Within r2SCAN on HSE06 geometries, the magnesium–niobium complex (Mg_Hf–Nb_Hf) in baddeleyite-type hafnium dioxide (charge 0, spin 1/2, about C1 symmetry, nucleus: Nb with 7 O at 1.84 to 2.31 Å, part of the defect, 4.24 Å from the atom with the most spin) (remark: this charge is never the stable one) is found to have a N↑ − N↓ in the atom's Voronoi cell of -0.001 electrons.
A complex of substitutional vanadium on the silicon site and an interstitial fluorine atom in 4H-silicon carbide (4H polytype, charge -2, spin 1, on the hexagonal site of Si, about Cs symmetry, nucleus: Si with 4 C at 1.81 to 1.91 Å, 3.1 Å from the atom with the most spin, mean of 2 alike) was studied in PBEsol on HSE06 geometries, where its N↑ − N↓ in the atom's Voronoi cell equals 0.008 electrons.